First-principles data

According to r2SCAN, Pt6Al2Si in No. 189 has a shear modulus of 46 GPa and a Young's modulus of 129 GPa.
According to r2SCAN, LiLuO2 in P3m1 has a volume of 12 Å³/atom.
According to r²SCANh, SrAcCuH6 in No. 156 has a volume of 12 Å³/atom.
According to r2SCAN, Ni2MnTeO6 in No. 146 has a formation energy of -1.4 eV/atom.
At the PBE level, La2Sb3 in I-43d shows a magnetic moment of 0.0 μB/atom.
According to PBE, TaPtB in No. 63 has a density of 16.74 g/cm³, a cohesive energy of 7.38 eV/atom and a states at Fermi level of 0.32 per eV per atom.
At the vdW-DF3-opt2 level, WOSCl2 in No. 44 shows a formation energy of -1.2 eV/atom.
At the r2SCAN level, Pd2CuSn in No. 225 shows a formation energy of -0.4 eV/atom.
At the DD-r²SCANH with spin-orbit coupling level, Rb2BeF4 in No. 62 shows a calculated band gap of 13.1 eV.
At the PBE level, YScSeS in No. 156 shows a bulk modulus of 85 GPa.
According to r2SCAN, Cu2ZnB2S5 in No. 1 has a density of 4.12 g/cm³, an energy above competing phases of 38 meV/atom and a cohesive energy of 4.16 eV/atom.
According to G0W0 with the Bethe-Salpeter equation (from r²SCAN), ilmenite-type NaNbO3 in No. 148 has a calculated optical gap by G0W0 and the Bethe-Salpeter equation of 4.91 eV, an energy of the lowest direct exciton by G0W0 and the Bethe-Salpeter equation of 4.91 eV and a calculated binding energy of the exciton that the optical gap counts of 1.37 eV. In the lab, NaNbO3 (orthorhombic perovskite, Pbcm) shows a band gap of 3.45 eV.